Simulation summary

Ag2SiTe3 [Cc], holes
functional: HSE06 + spin-orbit coupling
(S²σ/τ)_max at T = 300 K subject to abs(S) ≥ 100 μV/K: 5.3 ×10¹⁰ W/(m K² s)

ThOs4As12 [Im-3]
functional: DFT (r2SCAN)
optical dielectric constant: 21.8
ε_ionic: 39.9
index of refraction: 4.67
Δn: 0.000
below-bandgap Fresnel reflectance: 0.419
αe: 65.4 Å³ per formula unit

BaAl4Sb2O12 [I4/m], holes
functional: HSE06 + spin-orbit coupling
Seebeck coefficient (1e+18 cm⁻³ doping, 600 K): 668 uV/K
Seebeck coefficient (1e+19 cm⁻³ doping, 600 K): 470 uV/K
Seebeck coefficient (1e+20 cm⁻³ doping, 600 K): 274 uV/K
Seebeck coefficient (1e+21 cm⁻³ doping, 600 K): 90 uV/K

Rb2AgAsS4 [P-1]
functional: r2SCAN+rVV10
average self-force constant of Rb: 29 N/m
average self-force constant of Ag: 51 N/m
average self-force constant of As: 313 N/m
average self-force constant of S: 116 N/m

nickel dioxide [P63mc]
functional: r2SCAN+U+rVV10 and r2SCAN+U
wavenumber ν̃ of the most intense IR line: 601 cm-1
maximum IR mode intensity: 1798 km/mol
IR intensity summed over all modes: 1815 km/mol
max. polar LO freq.: 698 cm-1

CoIn3 [P42/mnm]
functional: DFT (r2SCAN)
resistivity ρa at T = 300 K: 47 μΩ·cm
c-axis resistivity at 300 K: 39 μΩ·cm

monazite-type CaSeO4 [P21/c], electrons
functional: HSE06 + spin-orbit coupling
maximum S²σ/τ at 300 K: 3.0 ×10¹⁰ W/(m K² s)
maximum S²σ/τ at 600 K: 8.1 ×10¹⁰ W/(m K² s)
maximum S²σ/τ at 900 K: 14 ×10¹⁰ W/(m K² s)

MgGaAlSe4 [I-4]
functional: r2SCAN+rVV10 and r2SCAN
remark: signs depend on the cell's orientation
piezoelectric constant d14: 4.3 pC/N
piezoelectric constant d15: -1.0 pC/N
piezoelectric constant d31: -1.4 pC/N
piezoelectric constant d36: 7.8 pC/N

K3AgF6 [P21/c]
functional: DFT (r2SCAN)
remark: has imaginary modes; without LO-TO splitting
highest-frequency Γ mode without LO–TO splitting: 446 cm-1

VO3 [C2/m]
functional: r2SCAN+rVV10
percentage change in lattice constant a for a volume change of 1%: 0.02
percent change in lattice parameter b per 1% change in volume: -0.01
per cent change in c-axis length for a unit-cell volume change of 1 per cent: 0.97

Mg3PdO2(BO3)2 [C2/m], at 600 kelvin
functional: DFT (r2SCAN)
force from third-order IFCs as % of that from second-order IFCs at classical thermal displacements: 18
percentage contribution of four-phonon processes to the scattering of heat-carrying phonons: 11
wave-like tunneling share of κL in percent: 5

lanthanum indate [P21/m]
functional: DFT (r2SCAN)
lanthanum phonon band centre: 133 cm-1
indium phonon band centre: 177 cm-1
oxygen phonon band centre: 375 cm-1

nickel tungstate [P2/c]
functional: r2SCAN+U
average self-force constant of Ni: 179 N/m
average self-force constant of W: 722 N/m
average self-force constant of O: 265 N/m

Zn2Co3O8 [P-1]
functional: r2SCAN+U
isochoric specific heat capacity (298 K): 0.529 kJ/(kg K)

Ca4AsNTe [Cmcm], at 300 kelvin
functional: r2SCAN+rVV10
median velocity of phonons carrying heat along the worst-conducting direction: 2.3 km s⁻¹
median τph (heat carriers, lowest-κ direction): 7.3 ps

thorium hexaboride [Pm-3m]
functional: r2SCAN + spin-orbit coupling
remark: The undoped crystal's own electrons and holes change the coefficient by 10 μV/K or more up to 10²¹ per cm³ at 300 K, up to 10²¹ at 600 K and up to 10²¹ at 900 K, and the second set's often at heavier doping and lower temperature too. Those values, of which some even have their sign reversed, hang on the overlap, and on giving electrons and holes the same relaxation time. r2SCAN can close a real gap
intrinsic S at 300 K: -1 uV/K
intrinsic S at 600 K: -2 uV/K
intrinsic S at 900 K: -3 uV/K

IrSF [P3m1]
functional: HSE06 + spin-orbit coupling
intrinsic electrical conductivity divided by the relaxation time at 900 K: 7e-05 ×10¹⁸ per Ω m s

AgNiF6 [P21/c]
functional: r2SCAN+U
isochoric specific heat capacity (298 K): 0.598 kJ/(kg K)

CsHoCoSe3 [Cmcm], at 600 kelvin
functional: r2SCAN+rVV10
frequency below which phonons contribute 50% of κL: 40 cm-1
frequency below which phonons contribute 90% of κL: 102 cm-1

NiAlS2 [I212121], at 300 K
functional: DFT (r2SCAN)
force from third-order IFCs as % of that from second-order IFCs at classical thermal displacements: 20
percentage contribution of four-phonon processes to the scattering of heat-carrying phonons: 10
wave-like tunneling share of κL in percent: 3

Cs2CuCl4 [Pnma]
functional: r2SCAN+rVV10 and HSE06
max. polar LO freq.: 328 cm-1

Rb2NaAl6F21 [C2]
functional: DFT (r2SCAN)
distance between the nearest aluminum and fluorine atoms: 1.74 Å
distance between the nearest sodium and fluorine atoms: 2.27 Å
distance between the nearest rubidium and fluorine atoms: 2.85 Å

Tl2Mn(SO4)2·6H2O [P21/c]
functional: r2SCAN+U+rVV10
isochoric specific heat capacity (298 K): 0.549 kJ/(kg K)

La2TiVO6 [P21/c]
functional: r2SCAN+U and HSE06
total (electronic + ionic) dielectric constant: 28.6

CoPt3 [Pm-3m]
functional: DFT (r2SCAN)
F_vib including zero-point energy at 50 K: 25 meV per atom
F_vib including zero-point energy at 100 K: 20 meV per atom
F_vib including zero-point energy at 200 K: -2 meV per atom
F_vib including zero-point energy at 298 K: -36 meV per atom
F_vib including zero-point energy at 600 K: -183 meV per atom
F_vib including zero-point energy at 1000 K: -437 meV per atom

CaAg6F8 [R-3], electrons
functional: r2SCAN + spin-orbit coupling
remark: The undoped crystal's own electrons and holes change the coefficient by 10 μV/K or more up to 10¹⁸ per cm³ at 900 K, and the second set's often at heavier doping and lower temperature too. Those values hang on the gap, and on giving electrons and holes the same relaxation time. r2SCAN usually makes a gap too narrow. HSE06 gives these bands a gap of 2.36 eV
Seebeck coefficient (1e+18 cm⁻³ doping, 600 K): -504 uV/K
Seebeck coefficient (1e+19 cm⁻³ doping, 600 K): -309 uV/K
Seebeck coefficient (1e+20 cm⁻³ doping, 600 K): -132 uV/K

AgSnSbS4 [Imma], holes
functional: HSE06 + spin-orbit coupling
Seebeck coefficient (1e+18 cm⁻³ doping, 300 K): 646 uV/K
Seebeck coefficient (1e+19 cm⁻³ doping, 300 K): 448 uV/K
Seebeck coefficient (1e+20 cm⁻³ doping, 300 K): 254 uV/K
Seebeck coefficient (1e+21 cm⁻³ doping, 300 K): 92 uV/K

YMgPd [P-62m]
functional: DFT (r2SCAN)
Drude plasma energy: 3.3 eV
RMS Fermi speed: 0.31 ×10⁶ m/s
electronic density of states N(EF) for both spin directions: 0.94 per eV per atom
λep: 0.66
transport EPC parameter: 0.62
phonon energy at 50% of the integrated transport EPC strength λtr: 12 meV

CuAlSiSe4 [I-4], electrons
functional: r2SCAN + spin-orbit coupling
Seebeck coefficient (1e+18 cm⁻³ doping, 900 K): -712 uV/K
Seebeck coefficient (1e+19 cm⁻³ doping, 900 K): -514 uV/K
Seebeck coefficient (1e+20 cm⁻³ doping, 900 K): -318 uV/K
Seebeck coefficient (1e+21 cm⁻³ doping, 900 K): -148 uV/K

bismuth selenoiodide [Pnma], at 300 kelvin
functional: r2SCAN+rVV10
median speed of heat-carrying phonons along the highest-κ direction: 1.1 km s⁻¹
median lifetime of the phonons responsible for heat conduction along the easiest heat-flow direction: 8.8 ps

LaAu2Si2 [I4/mmm]
functional: DFT (r2SCAN)
remark: without LO-TO splitting
highest-frequency Γ mode without LO–TO splitting: 406 cm-1

Cd2ZnTe3 [Cc]
functional: DFT (r2SCAN)
index of refraction (polarization at polar angle 28° from z, azimuth 180° from x): 2.756
index of refraction (polarization at polar angle 62° from z, azimuth 0° from x): 2.769
refractive index for light polarized along the b axis: 2.770